Calculated properties

crystal; symmetry; case; functional; remark; result
Al₂BPAs₂; P3m1; (0001) biaxial strain, ε_∥ = +1%, ε_⊥ = 0; GGA-PBEsol; -; calculated E_gap 0.25 eV
ScLaNa₂SeS₃; Pm; -1% (010) biaxial strain; GGA-PBEsol; -; "softest optical mode frequency at q = 0 (negative if unstable) 67.32 cm-1; mean high-frequency relative permittivity 6.120; long-wavelength index of refraction (isotropic average) 2.474"
Al₂InScN₄; P-4m2; (100) biaxial strain, ε_∥ = +2.4%, ε_⊥ = 0; HSE; -; calculated E_gap 2.72 eV
AlP; P42/mnm; -; r²SCANh; -; atomic volume 21.4 Å3/atom
InAg₄Y; F-43m; -; revTPSS; doubtful: it includes the strain energy of another functional's geometry; formation energy -0.26 eV/atom
Ni₄ZnZr; F-43m; at a pressure of 2.5 GPa; DFT-LDA; -; calculated E_gap 0.00 eV
InY₂C; R-3m; -; GGA-PBEsol; -; bulk modulus K 71 GPa
PdAgMn₄Nb₆; I4/mmm; -; rSCAN; doubtful: it includes the strain energy of another functional's geometry; energy relative to the composition-weighted average of Nb₃Mn₂Pd and Nb₃Mn₂Ag in their P4/mmm forms 3.304 meV per atom